Formula; Space group; System; Theory; Remark; Result
surface dissociation step Hf(NH)I* + * → HfNI* + H* on Hf/N-terminated HfN(100); -; -; rev-vdW-DF2; "this method missed its lab check; the program warned about an electronic state; the barrier may be too low, as DFT didn't follow the whole path"; activation energy (Ea) relative to the adsorbed reactant state 1.07 eV
cubic diamond (C); -; Cd on a lattice site, charge +1, 3 unpaired electrons; HSE06 (partly with r2SCAN force constants) + T-matrix; "not checked against measurements; leaves out scattering by the defect's spin or reorientation; from a small supercell, whose images affect the defect strongly"; phonon-scattering resonance frequency f_res 5.2 THz
gas-phase reaction Ir(allyl)(C2H4)2 → Ir(allyl)(C2H4) + C2H4; -; -; a collision-limit estimate on PBE0-D3(BJ); not checked against measurements; "common logarithm of an upper bound on the high-pressure-limit rate constant in s⁻¹ at 200 °C 1.3; common logarithm of an upper bound on the high-pressure-limit rate constant in s⁻¹ at 300 °C 4.3; common logarithm of an upper bound on the high-pressure-limit rate constant in s⁻¹ at 400 °C 6.4"
gas-phase reaction RuCp(dmpd) + H2 → RuCpH + Hdmpd; -; dmpd: 2,4-dimethylpentadienyl; transition-state theory on r2SCAN-D4//PBE0-D3(BJ); "not checked against measurements; the saddle lies below the separated products; oxidative addition wasn't searched"; "base-10 logarithm of the per-molecule reaction rate in s⁻¹ at 200 °C and p(co-reactant) = 100 Pa -19.2; base-10 logarithm of the per-molecule reaction rate in s⁻¹ at 300 °C and p(co-reactant) = 100 Pa -13.8; base-10 logarithm of the per-molecule reaction rate in s⁻¹ at 400 °C and p(co-reactant) = 100 Pa -10.1"
gaseous IrMeCl3⁻; -; singlet, anion of: trichloro(methyl)iridium; ωB97X-D3(BJ); a ground state's spin is unsure; widest Cl–Ir–Cl angle 168 °
the gas-phase ion-pair formation e⁻ + PH2(OiPr) → PH(OiPr)⁺ + H⁻ + e⁻; -; -; CCSD(T)//ωB97X-D3(BJ); not checked against measurements; minimum energy thermochemically required for the reaction at 0 K 10.08 eV
Rh; Fm-3m; in shear on (111) along [1-10], other stresses relaxed; DFT-PBEsol; the same calculation in r2SCAN missed its lab check; ideal shear strength (first maximum of the true stress) 15.6 GPa
Hf replacing Ti at the 180° (100) DW in tetragonal-phase PbTiO3; -; with a and b clamped to SrTiO3, charge 0, defect at (0.5, 0.5, 0.5) of the non-polar parent's cell, one defect per 65 Å² of wall; HSE06 on r2SCAN+rVV10 geometries; not checked against measurements; "energy of attraction between the defect and the domain wall (negative if they repel) 0.104 eV; abs(ΔE) between the two domains 0.001 eV"
Au; Fm-3m; in tension along [111], other stresses relaxed; DFT-r2SCAN; "this method missed its lab check; in r2SCAN an instability sets in before the peak"; "ideal tensile strength (ITS, first local maximum in true stress) 7.60 GPa; ratio of theoretical strength to Young's modulus (σth/E) 0.112"
gaseous AlMe2; -; name: dimethylaluminium; ωB97M-V//ωB97X-D3(BJ); -; adiabatic ionization energy 5.99 eV
clean Si0.5Ge0.5(001)-2×1, strained to the lattice of Si (−2.0%); -; reaction SiH2Cl2(g) → SiHCl2* + H* (dissociative adsorption) at the two atoms of one dimer (bare Ge and bare Ge), 2.36 nm² cell; r2SCAN+rVV10; "this method missed its lab check on barriers; one random arrangement of the alloy"; "energy barrier measured from the adsorbed state 0.55 eV; transition-state energy relative to the separated reactants 0.14 eV; Ea,rev 1.80 eV; overall barrier height, largest energy difference between any state and a later, higher one 0.55 eV"
non-crystalline InGaZnO4; -; "O atom (of a hydroxyl; neighbours Zn at 2.03 Å (which has 4 O), In at 2.19 Å (5 O), Zn at 2.42 Å (5 O); H at 0.977 Å; 0.98 Å from the defect) at interstitial H (charge +1; as a hydroxyl; nearest metals Ga at 2.3 Å, Zn at 2.5 Å, Zn at 2.5 Å, In at 2.6 Å and Zn at 2.7 Å), 1 eV broadening, energy scale calibrated to ZnO's measured peak"; LAK with a full core hole on r2SCAN geometries; "such values missed their lab check; a learned potential made the glass"; "O K-edge absorption threshold (taken at a cross-section of 0.25 Mb) 533.32 eV; center of gravity of the O K-edge absorption from 528 to 548 eV 539.06 eV; location of the 1st of 2 maxima in the O K-edge absorption cross-section 536.0 eV; photon energy of O K-edge absorption peak 2 of 2 538.5 eV"
Fe + Cu system (two neutral atoms in free space); -; lowest electronic state found, head-on collision, by centre-of-mass energy; scalar-relativistic Hartree-Fock; not checked against measurements; "distance of closest approach at 3 eV 1.818 Å; distance of closest approach at 10 eV 1.506 Å; distance of closest approach at 30 eV 1.238 Å; distance of closest approach at 100 eV 0.960 Å; distance of closest approach at 300 eV 0.728 Å; distance of closest approach at 1000 eV 0.525 Å"
encounter complex of MoCl4 and (CH3)2NNH2 in the gas-phase protolysis yielding Mo(CH3N(CH3)NH)Cl3 and HCl; -; triplet; PBE0-D3(BJ)//ωB97X-D3(BJ); not checked against measurements; H − H(separated reactants) at 298 K -111.3 kJ mol⁻¹
gas-phase DEA channel SnCl2(OH) + e⁻ → SnCl2⁻ + OH; -; -; B2GP-PLYP-D3(BJ)//ωB97X-D3(BJ); not checked against measurements; minimum energy thermochemically required for the reaction at 0 K 0.20 eV
anatase TiO2 with 2 Al for Ti and 1 O vacancy in 12 formula units; -; lowest arrangement found, stress-free, space group C2/m, the ideal anatase cell's axes a ≤ b, single domain at 0 K and fixed strain; r2SCAN+rVV10 with PBEsol's Born charges and ε∞; this method missed its lab check; "large-signal εr (E ∥ b, ±1 MV/cm) 38.2; field-induced polarization along b at 1 MV/cm 3.30 μC cm⁻²; dielectric energy density at an applied field of 1 MV/cm in the b direction 1.64 J/cm³"